DFT results

DFT-r2SCAN gives MgCs2SiTeSe3 [Cm] an orientationally averaged effective hole mass (harmonic average) of 0.696 mₑ and a median optical excitation energy of 6.226 eV.

DFT-r2SCAN gives LaCaPO [R-3m] (remark: doubtful) an orientationally averaged effective hole mass (harmonic average) of 2.360 mₑ.

r²SCAN+rVV10 gives MgSn2Cl6 [C2/m] an orientationally averaged effective hole mass (harmonic average) of 1.845 mₑ.

MS2 gives aluminum titanium oxide (Al2TiO5) [Pnnm] (remark: doubtful) an orientationally averaged effective hole mass (harmonic average) of 4.079 mₑ.

r²SCAN+D4 gives C6H3Cl2NO2 [P21/m] (at 2 GPa) (remark: doubtful) an orientationally averaged effective hole mass (harmonic average) of 3.662 mₑ.

DFT (LDA) gives Mg3TeSe2 [Immm] an orientationally averaged effective hole mass (harmonic average) of 0.459 mₑ and a median optical excitation energy of 4.817 eV.

DFT-r2SCAN gives Al7Sb5As2 [R3m] ((0001) biaxial strain, ε = -1%) an orientationally averaged effective hole mass (harmonic average) of 0.263 mₑ, a ΔE vs. the undeformed cell of 2.321 meV atom⁻¹ and an average in-plane normal stress (+ tensile, − compressive) of -1.361 GPa.

LMBJ gives SnPtSSe3 [Cm] an orientationally averaged effective hole mass (harmonic average) of 0.540 mₑ.